gaseous RhHBr2 / ωB97M-V//PBE0-D3(BJ) (remark: a ground state's spin is unsure) / triplet energy relative to the singlet state 1.5 kJ mol⁻¹
gaseous ScBr / ωB97M-V//PBE0-D3(BJ) (remark: spin-contaminated; a ground state's spin is unsure) / triplet energy relative to the singlet state 4.6 kJ mol⁻¹
gaseous CoHCl(CO)2(NO) / r2SCAN-D4//ωB97X-D3(BJ) (remark: spin-contaminated) / relative energy of the triplet state (singlet taken as zero) 84.4 kJ mol⁻¹
gaseous Os(PF3)4 / PBE0-D3(BJ) / triplet energy relative to the singlet state 29.9 kJ mol⁻¹
gaseous Ni(guan)2, guan: N,N'-diisopropyl-2-dimethylamidoguanidinato / PBE0-D3(BJ) (remark: a ground state's spin is unsure) / triplet energy relative to the singlet state 12.6 kJ mol⁻¹
gaseous [V(iPr)4]2 / ωB97M-V//PBE0-D3(BJ) (remark: spin-contaminated; a ground state's spin is unsure) / triplet energy relative to the singlet state 0.0 kJ mol⁻¹
gaseous Ru(PF3)3 / PBE0-D3(BJ) (remark: a ground state's spin is unsure) / triplet energy relative to the singlet state 3.0 kJ mol⁻¹
gaseous [V(NHMe)4]2 / ωB97M(2)//PBE0-D3(BJ) (remark: a ground state's spin is unsure) / triplet energy relative to the singlet state 0.8 kJ mol⁻¹
gaseous [Mo(OMe)5]2 / r2SCAN-D4//PBE0-D3(BJ) (remark: a ground state's spin is unsure) / triplet energy relative to the singlet state 0.9 kJ mol⁻¹
gaseous IrH(CH3O)(acac), acac: acetylacetonate / ωB97M-V//ωB97X-D3(BJ) / relative energy of the triplet state (singlet taken as zero) 12.4 kJ mol⁻¹
gaseous Os(PF3)3 / ωB97M-V//PBE0-D3(BJ) (remark: a ground state's spin is unsure) / triplet energy relative to the singlet state 14.2 kJ mol⁻¹
gaseous WF4 / ωB97M(2)//PBE0-D3(BJ) / triplet energy relative to the singlet state 64.7 kJ mol⁻¹
gaseous IrH(SiH3)Cl3 / PW6B95-D3(BJ)//ωB97X-D3(BJ) (remark: a ground state's spin is unsure; a species has a lower, rearranged form; strong spin-orbit coupling is left out) / relative energy of the triplet state (singlet taken as zero) 2.3 kJ mol⁻¹
gaseous RhCp(CO) / ωB97M-V//ωB97X-D3(BJ) / relative energy of the triplet state (singlet taken as zero) 2.1 kJ mol⁻¹
gaseous TaF3 / ωB97M-V//PBE0-D3(BJ) / triplet energy relative to the singlet state 56.2 kJ mol⁻¹
gaseous [VEt4]2 / PBE0-D3(BJ) (remark: a ground state's spin is unsure; a species has a lower, rearranged form) / triplet energy relative to the singlet state 0.0 kJ mol⁻¹